Simulation summary

Task: estimate the HISS + transition-state theory with r²SCAN prefactors result for an O vacancy in amorphous InGaZnO4 (168-atom sample no. 6) (remark: a learned potential made the glass; not checked against measurements; the highest saddle's energy is only estimated).
Answer: log10 of the defect's diffusivity in cm²/s (at 100 °C, Fermi level at the conduction band minimum, with trapping at charge 0) -22.0, log10 of the defect's diffusivity in cm²/s (at 200 °C, Fermi level at the conduction band minimum, with trapping at charge 0) -17.8, log10 of the defect's diffusivity in cm²/s (at 300 °C, Fermi level at the conduction band minimum, with trapping at charge 0) -15.0 and log10 of the defect's diffusivity in cm²/s (at 400 °C, Fermi level at the conduction band minimum, with trapping at charge 0) -13.1

Task: estimate the ωB97M-V/SMD//B3LYP-D4 result for the aqueous cleavage of the Si-O bond of SiF2-O in the ring SiF2O(SiH2O) (a cluster model of strained SiO2) by HF (3 further explicit waters, etchant at 1 mol/L, associative path) (remark: this method missed its lab check).
Answer: Gibbs energy of the reactant complex relative to the separated reactants (25 °C) 32.2 kJ/mol, Gibbs energy of the first intermediate relative to the separated reactants (adduct, 25 °C) -25.9 kJ/mol, Gibbs energy of the second transition state relative to the separated reactants (Si-F forms and 2 H transfers, 25 °C) 5.7 kJ/mol, Gibbs energy of the second intermediate relative to the separated reactants (adduct, 25 °C) -51.6 kJ/mol, Gibbs energy of the third intermediate relative to the separated reactants (adduct, 25 °C) -60.0 kJ/mol and Gibbs energy of the third transition state relative to the separated reactants (Si-O breaks, 25 °C) -49.7 kJ/mol

Task: estimate the PBEsol at r²SCAN's lattice result for Hf on Al's site next to interstitial H in alpha-Al2O3 (R-3c) (charge -1, C1 but nearly C3 symmetry, local vibrational mode: the 3rd highest of 3).
Answer: harmonic wavenumber 1097 cm-1

Task: estimate the rev-vdW-DF2 result for SiH3CH3 adsorbed on Co/Si-terminated CoSi(100) (remark: this method missed its lab check on binding energies).
Answer: harmonic free energy of adsorption at 10 Pa (200 °C) -0.02 eV, harmonic free energy of adsorption at 10 Pa (300 °C) 0.23 eV and harmonic free energy of adsorption at 10 Pa (400 °C) 0.47 eV

Task: estimate the r²SCAN+rVV10 result for H2S/α-MoO3(010) (clean surface) (coverage 0.77 per nm², intact).
Answer: deformation energy of the surface 0.02 eV, deformation energy of the adsorbate 0.00 eV, interaction energy of the deformed adsorbate and surface -0.26 eV, nonlocal dispersion term of the adsorption energy -0.13 eV, zero-point energy change on adsorption 0.05 eV and highest harmonic wavenumber of the adsorbate 2715 cm-1

Q: What does PBE0-D3(BJ)//ωB97X-D3(BJ) give for the gas-phase dissociation RhCp(thf) → RhCp + THF (thf: tetrahydrofuran) (remark: not checked against measurements)?
A: The bond dissociation energy at 0 K is 0.73 eV.

Q: What does harmonic transition-state theory on r²SCAN+rVV10//rev-vdW-DF2 give for the surface dissociation step CH3N(CH2)CH3* + * → CH3N(CH2)CH2* + H* on Al/Sc-terminated Al3Sc(111) (remark: the same calculation in rev-vdW-DF2 missed its lab check on barriers)?
A: The log10 of the forward rate constant in s⁻¹ (200 °C) is 0.3, the log10 of the forward rate constant in s⁻¹ (300 °C) is 2.5, the log10 of the forward rate constant in s⁻¹ (400 °C) is 4.1 and the log10 of the backward rate constant in s⁻¹ (300 °C, per site at unit coverages) is 0.2.

Q: What does HSE06 give for a vacancy on the Si sublattice (V_Si) in zincblende Si0.5Ge0.5 (an ordered alloy, charge -3, spin 1/2, about C2v symmetry, nucleus: Ge with 4 Si at 2.41 to 2.43 Å, 4.18 Å from the atom with the most spin, mean of 2 alike) (remark: rough, as it's sensitive to the k-mesh; the isotropic part lacks core polarization)?
A: The isotropic ⁷³Ge hyperfine coupling a is -11.5 MHz and the axial ⁷³Ge hyperfine coupling b (A∥ = a + 2b) is -1.72 MHz.